1. a-Ga-Zn-O (cation ratio Ga:Zn = 2:1), O atom (bonded to 3 Ga at 1.83 to 1.89 Å), defect-free, quenched sample 6: r2SCAN (remark: such values missed their lab check; a learned potential made the glass) nuclear quadrupole coupling constant C_Q of ¹⁷O 4.73 MHz, quadrupolar asymmetry parameter ηQ 0.21
2. amorphous InGaZnO4 (cooled at 3 K/ps), O atom (bonded to 3 Ga; 2.99 Å from the defect) at an O vacancy with one H 2.2 Å away (charge -1; as H on metal; the missing O was bonded to 1 In, 1 Ga and 2 Zn; the metals nearest to the vacant site are Ga at 1.7 Å, Zn at 1.8 Å, Zn at 2.3 Å, In at 2.4 Å and Zn at 2.9 Å): r2SCAN (remark: such values missed their lab check; a learned potential made the glass; metals trap two of the electrons, and in HSE06 such forms are almost never as stable as charge +1) nuclear quadrupole coupling constant C_Q of ¹⁷O 4.73 MHz, quadrupolar asymmetry parameter ηQ 0.69
3. amorphous In-Ga-Zn oxide (In:Ga:Zn = 1:3:2), O atom (bonded to 2 Ga and 1 Zn at 1.83 to 1.93 Å), defect-free, quenched sample 8: r2SCAN (remark: such values missed their lab check; a learned potential made the glass; the sign means little, as η is near 1) nuclear quadrupole coupling constant C_Q of ¹⁷O 4.73 MHz, quadrupolar asymmetry parameter ηQ 0.99
4. amorphous indium gallium zinc oxide with an atomic ratio of In:Ga:Zn = 2:1:3, O atom (bonded to 1 In, 1 Ga and 1 Zn; 3.33 Å from the defect) at interstitial H (charge -1; as H on metal; nearest metals In at 1.9 Å, In at 2.0 Å, In at 3.0 Å, Zn at 3.5 Å and Zn at 3.6 Å): LAK on r2SCAN geometries (remark: such values missed their lab check; a learned potential made the glass; usually not the lowest form at this charge; includes a lasting rearrangement of the glass) nuclear quadrupole coupling constant C_Q of ¹⁷O 3.18 MHz
5. amorphous In-Ga oxide (In:Ga = 2:1), O atom (bonded to 3 In and 1 Ga; 3.46 Å from the defect) at an O vacancy with one H 4.1 Å away (charge -1; as H on metal; the missing O was bonded to 1 In and 2 Ga; the metals nearest to the vacant site are In at 1.6 Å, In at 1.6 Å, In at 2.9 Å, In at 3.2 Å and Ga at 3.5 Å): LAK on r2SCAN geometries (remark: such values missed their lab check; a learned potential made the glass; metals trap two of the electrons, and in HSE06 such forms are almost never as stable as charge +1) nuclear quadrupole coupling constant C_Q of ¹⁷O -2.59 MHz
6. amorphous In-Ga-Zn oxide (In:Ga:Zn = 1:4:1), O atom (bonded to 2 In and 1 Ga; 3.44 Å from the defect) at interstitial H (charge +1; as a hydroxyl; nearest metals Ga at 2.3 Å, In at 2.5 Å, In at 2.5 Å, Ga at 2.6 Å and Ga at 2.8 Å): LAK on r2SCAN geometries (remark: such values missed their lab check; a learned potential made the glass) nuclear quadrupole coupling constant C_Q of ¹⁷O 4.97 MHz
7. a-In-Ga-O (cation ratio In:Ga = 1:5), O atom (bonded to 3 Ga; 3.03 Å from the defect) at an O vacancy holding one H (charge +1; as H on metal; the missing O was bonded to 4 Ga; nearest metals Ga at 1.9 Å, Ga at 2.2 Å, Ga at 2.3 Å, Ga at 2.5 Å and Ga at 3.3 Å): LAK on r2SCAN geometries (remark: such values missed their lab check; a learned potential made the glass) nuclear quadrupole coupling constant C_Q of ¹⁷O 4.62 MHz
8. amorphous Ga-Zn oxide (Ga:Zn = 5:1), O atom (bonded to 3 Ga at 1.84 to 1.90 Å), defect-free, quenched sample 5: r2SCAN (remark: such values missed their lab check; a learned potential made the glass) nuclear quadrupole coupling constant C_Q of ¹⁷O 5.83 MHz, quadrupolar asymmetry parameter ηQ 0.40
9. amorphous indium gallium zinc oxide with an atomic ratio of In:Ga:Zn = 2:1:2, O atom (bonded to 1 In and 2 Ga; 3.67 Å from the defect) at interstitial H (charge -1; as a hydroxyl; nearest metals In at 2.6 Å, In at 2.7 Å, Ga at 2.7 Å, In at 2.8 Å and In at 3.0 Å): HSE06 on r2SCAN geometries (remark: such values missed their lab check; a learned potential made the glass; it may ionize in a larger cell; metals trap two of the electrons, and in HSE06 such forms are almost never as stable as charge +1; includes a lasting rearrangement of the glass) nuclear quadrupole coupling constant C_Q of ¹⁷O 5.48 MHz
10. amorphous Ga-Zn oxide (Ga:Zn = 1:2), O atom (bonded to 1 Ga and 3 Zn; 2.84 Å from the defect) at an O vacancy with one H 2.4 Å away (charge -1; as H on metal; the missing O was bonded to 1 Ga and 3 Zn; the metals nearest to the vacant site are Zn at 1.6 Å, Ga at 1.8 Å, Zn at 2.0 Å, Zn at 2.5 Å and Zn at 3.5 Å): HSE06 on r2SCAN geometries (remark: such values missed their lab check; a learned potential made the glass; metals trap two of the electrons, and in HSE06 such forms are almost never as stable as charge +1) nuclear quadrupole coupling constant C_Q of ¹⁷O 3.43 MHz
11. a-In-Zn-O (cation ratio In:Zn = 2:1), O atom (bonded to 1 In and 3 Zn at 1.96 to 2.12 Å) (the lower in coupling of 2 such), defect-free, quenched sample 7: HSE06 on r2SCAN geometries (remark: such values missed their lab check; a learned potential made the glass) nuclear quadrupole coupling constant C_Q of ¹⁷O -3.25 MHz
12. a-Ga-Zn-O (cation ratio Ga:Zn = 1:1), O atom (bonded to 2 Ga and 1 Zn at 1.81 to 2.08 Å), defect-free, quenched sample 5: r2SCAN (remark: such values missed their lab check; a learned potential made the glass) nuclear quadrupole coupling constant C_Q of ¹⁷O 5.44 MHz, quadrupolar asymmetry parameter ηQ 0.56